[GLLB-SC] SnGeSi10 in Cm: hole mass (harmonic mean over directions) = 0.227 m_e
[DFT-PBEsol] GaAlNP in Cm, no. 8, -3% biaxial strain in the (010) plane: hole mass (harmonic mean over directions) = 0.293 m_e, energy relative to the unstrained cell = 18.54 meV/atom, mean in-plane stress, positive in tension = -6.423 GPa
[DFT-r2SCAN] NaLiY2Te4 in Cm, no. 8: hole mass (harmonic mean over directions) = 0.328 m_e
[DFT (LDA)] CaCdZn6S8 in P-42m, no. 111: hole mass (harmonic mean over directions) = 0.460 m_e
[GFN1-xTB (tight binding)] 21R-carborundum in R3m, no. 160: hole mass (harmonic mean over directions) = 0.922 m_e [experiment: SiC (4H, P63mc): hole mass = 1 m_e (density-of-states)]
[DFT-PBE] YGaAlN3 in Cm, no. 8, +1.5% uniaxial strain along [100]: hole mass (harmonic mean over directions) = 1.291 m_e, energy relative to the unstrained cell = 1.430 meV/atom, uniaxial stress, positive in tension = 2.415 GPa
[mBJ] ZnHgSeTe in R3m: hole mass (harmonic mean over directions) = 0.182 m_e
[DFT-PBEsol] gallium monotelluride, freestanding sheet, -0.5% biaxial strain in its plane: hole mass (harmonic mean over directions) = 0.322 m_e, energy relative to the unstrained cell = 0.470 meV/atom, mean in-plane stress, positive in tension = -0.281 N/m
[DFT-PBEsol] InSc2AlN4 in P-4m2, no. 115 (remark: doubtful): hole mass (harmonic mean over directions) = 5.978 m_e
[DFT-PBEsol] HfTi2SiO8 in Pmmm, no. 47: hole mass (harmonic mean over directions) = 2.313 m_e
[DFT-r2SCAN] KGaF4 in I-4m2: hole mass (harmonic mean over directions) = 3.794 m_e
[DFT-PBE] KNaZn2F6 in Fm-3m, no. 225, +1.5% uniaxial strain along [001] (remark: doubtful): hole mass (harmonic mean over directions) = 1.133 m_e
[DFT-PBE] scheelite-type NaO4I in I41/a, +3% biaxial strain in the (001) plane (remark: doubtful): hole mass (harmonic mean over directions) = 4.060 m_e
[optB88-vdW] CsAu2Br3 in Cmcm, no. 63: hole mass (harmonic mean over directions) = 1.087 m_e
[r2SCAN+rVV10] PbZnSnSe4 in I-4: hole mass (harmonic mean over directions) = 1.212 m_e
[DFT-PBEsol] ditantalum pentoxide in Cm, no. 8: hole mass (harmonic mean over directions) = 2.278 m_e